Calculated properties

Formula  Symmetry  Case  Method  Result
Ca4Se5Y  I4/mmm  -  r2SCAN  calculated density 4.20 g/cm³; ΔE vs. competing phases 10 meV per atom; cohesive energy E_c 4.77 eV atom⁻¹; DOS at the Fermi level 0.16 per eV per atom
defect chalcopyrite ZnGa2S4  I-4  -  GLLB-SC  computed difference between the direct and fundamental band gaps (GLLB-SC) 0.00 eV
AlN  -  -  a calculation of effective masses (r2SCAN on HSE06's structure, without spin-orbit coupling)  minimum directional electron effective mass 0.31 m0; maximum directional electron effective mass 0.32 m0; DOS effective mass of electrons m_de 0.31 m0; splitting between the lowest and next conduction bands at the conduction band minimum 2.62 eV; minimum CB to CB+1 separation ΔE_min around the CBM 2.54 eV; splitting between the spin-up and spin-down conduction band minima 0.00 eV
Sr3Au11  Immm  -  r2SCAN  volume 22.3 Å³/atom
Na2O4Rb2Ti  I-42m  -  r2SCAN  calculated density 2.88 g/cm³; ΔE vs. competing phases 47 meV per atom; cohesive energy E_c 4.42 eV atom⁻¹
Co3NiSi8  Pm-3m  -  phonons alone in r2SCAN, at 300 K  r2SCAN electron mean free path at 300 K, including any spin-orbit correction 15.3 nm; phonon-limited electrical resistivity at 300 K (r2SCAN, including any spin-orbit correction) 8.55 μΩ·cm
Hg2SiF5  Cm  -  r2SCAN+rVV10  volume 17.3 Å³/atom
Cs2P3  Fmmm  -  HSEsol, of the electrons alone, at long wavelengths  optical birefringence 0.218; refractive index 2.120
PuRb2Se3  C2/m  -  r2SCAN+rVV10  formation energy -1.58 eV atom⁻¹
GaOY3  Cmcm  -  r2SCAN  formation energy -1.58 eV atom⁻¹
Bi2S2Se  R-3m  -  phonons at Γ and the response to a field (r2SCAN+D4)  static dielectric constant used in AMSET 59.8; effective polar-optical-phonon (POP) energy 26 meV
AsGaInP  R3m  temperature: 600, bands: hse06, carriers: holes, doping: 19  AMSET without the carriers' screening of phonons (r2SCAN's bands fitted to HSE06's, without spin-orbit coupling)  AMSET-predicted Seebeck coefficient α at n_h = 10¹⁹ cm⁻³ and T = 600 K 373 uV/K; maximum p-type power factor at 600 K from AMSET 30.9 μW/(cm K²); AMSET best-axis power factor S²σ at optimal hole doping at 600 K 42.2 μW/(cm K²); p-type power factor anisotropy at 600 K (AMSET, best-axis peak over worst-axis value at the same doping) 5.0; maximum p-type thermoelectric figure of merit at 600 K (assumed κ_L) 1.09